DFT results

Crystal, Symmetry, Case, Method, Remark, Result
β-Ga2O3, C2/m, interstitial Zn, hybrid DFT (HSE06), further charges may be stable, ε(2+/+) − Ev 4.09 eV; Ec − ε(2+/+) 0.12 eV; ε(+/0) − Ev 4.18 eV; Ec − ε(+/0) 0.03 eV
monoclinic Cu2SiS3, Cc, "Cu vacancy, site 4a at 0 0.09 0", hybrid DFT (HSE06), -, ε(0/−) − Ev 0.13 eV; Ec − ε(0/−) 2.33 eV
Pb3GeO5, P21, "Pb vacancy, site 2a at 0.01 0 0.02", r²SCAN with HSE06 band edges, further charges may be stable, ε(2+/−) − Ev 0.88 eV; Ec − ε(2+/−) 2.42 eV; ε(−/2−) − Ev 0.90 eV; Ec − ε(−/2−) 2.41 eV
t-ZrO2, -, Ti interstitial, r²SCAN with HSE06 band edges, further charges may be stable, ε(4+/2+) − Ev 3.40 eV; Ec − ε(4+/2+) 2.30 eV; ε(2+/+) − Ev 4.04 eV; Ec − ε(2+/+) 1.67 eV; ε(+/0) − Ev 4.22 eV; Ec − ε(+/0) 1.48 eV
rhombohedral Ga4CdAs4S, R3m, Li-for-Cd substitution, r²SCAN with HSE06 band edges, -, ε(0/−) − Ev 0.04 eV; Ec − ε(0/−) 1.20 eV
hexagonal Na3As, P63/mmc, "Ca-for-Na substitution, site 4f at 1/3 2/3 0.58", DD-RSH-CAM, further charges may be stable, ε(+/0) − Ev 1.07 eV; Ec − ε(+/0) 0.00 eV
monoclinic Ga2InAs3, Cc, Sn-for-In substitution, hybrid DFT (HSE06), -, ε(+/0) − Ev 1.01 eV; Ec − ε(+/0) 0.00 eV
tetragonal BeCd4S5, I-4, In-for-Cd substitution, hybrid DFT (HSE06), further charges may be stable, ε(+/0) − Ev 2.56 eV; Ec − ε(+/0) 0.03 eV
monoclinic MgPSeS2, C2/m, vacancy on the P sublattice, r²SCAN+rVV10 with HSE06 band edges, -, ε(+/−) − Ev 1.85 eV; Ec − ε(+/−) 1.60 eV
cubic ordered Ga0.875Al0.125P, F-43m, P antisite on the Al site, DD-RSH-CAM, -, ε(2+/+) − Ev 1.15 eV; Ec − ε(2+/+) 1.19 eV; ε(+/0) − Ev 1.45 eV; Ec − ε(+/0) 0.88 eV; ε(0/−) − Ev 2.07 eV; Ec − ε(0/−) 0.27 eV
4H-SiC, -, F interstitial complexed with an As-for-Si substitution, DFT (r2SCAN), -, ε(2+/0) − Ev 0.06 eV
rock-salt PbS, -, W interstitial, r²SCAN+rVV10 with HSE06 band edges, further charges may be stable, ε(6+/5+) − Ev 0.07 eV; Ec − ε(6+/5+) 0.74 eV; ε(5+/4+) − Ev 0.11 eV; Ec − ε(5+/4+) 0.70 eV; ε(4+/3+) − Ev 0.70 eV; Ec − ε(4+/3+) 0.11 eV
gahnite (Al2ZnO4), -, vacancy on the O sublattice, DD-RSH-CAM, further charges may be stable, ε(2+/+) − Ev 4.29 eV; Ec − ε(2+/+) 3.62 eV; ε(+/0) − Ev 4.62 eV; Ec − ε(+/0) 3.30 eV
CuC3NH4I, P-1, N vacancy, DD-RSH-CAM, -, ε(0/−) − Ev 2.25 eV; Ec − ε(0/−) 1.11 eV
Ca2SnO4, Imma, "Pm on Ca's site, site 4e at 0 0.25 0.61", hybrid DFT (HSE06), 4f levels left out, ε(+/0) − Ev 3.68 eV; Ec − ε(+/0) 0.06 eV
columbite-type MgV2O6, Pbcn, interstitial V, r²SCAN with HSE06 band edges, further charges may be stable, ε(+/0) − Ev 2.52 eV; Ec − ε(+/0) 1.04 eV
orthorhombic SnSrO3, Imma, Sr antisite on the Sn site, r²SCAN with HSE06 band edges, "further charges may be stable; The perfect crystal gains by a distortion that a defect or a carrier set off in another calculation, so it is probably unstable at 0 K, and these numbers are for the undistorted form", ε(−/2−) − Ev 1.44 eV; Ec − ε(−/2−) 2.03 eV
monoclinic C9H5N3, P21/c, "Si-for-N substitution, site 4e at 0.38 0.04 0.66", hybrid DFT (HSE06), -, ε(+/0) − Ev 0.77 eV; Ec − ε(+/0) 2.35 eV
orthorhombic SnZrS3, Pnma, "N-for-S substitution, site 4c at 0.01 0.25 0.89", hybrid DFT (HSE06), -, ε(0/−) − Ev 0.02 eV; Ec − ε(0/−) 1.51 eV
cubic ordered InAs0.25P0.75, P-43m, vacancy on the In sublattice, hybrid DFT (HSE06), -, ε(3+/+) − Ev 0.31 eV; Ec − ε(3+/+) 0.84 eV
tetragonal Bi2DyO4I, P4/mmm, Eu-for-Bi substitution, r²SCAN with HSE06 band edges, further charges may be stable; 4f levels left out, ε(0/−) − Ev 1.62 eV; Ec − ε(0/−) 0.55 eV
triclinic Ag10Si3S11, P-1, "F-for-S substitution, site 2i at 0.28 0.16 0.61", hybrid DFT (HSE06), -, ε(+/−) − Ev 1.68 eV; Ec − ε(+/−) 0.33 eV
monoclinic SnGa4S7, Pc, "vacancy on the S sublattice, site 2a at 0.36 0.42 0.69", r²SCAN with HSE06 band edges, -, ε(2+/0) − Ev 0.80 eV; Ec − ε(2+/0) 2.45 eV; ε(0/−) − Ev 2.44 eV; Ec − ε(0/−) 0.80 eV; ε(−/2−) − Ev 2.51 eV; Ec − ε(−/2−) 0.73 eV
monoclinic Cu2SiTe3, Cc, "N-for-Te substitution, site 4a at 0.38 0.08 0.13", hybrid DFT (HSE06), -, ε(0/−) − Ev 0.03 eV; Ec − ε(0/−) 0.84 eV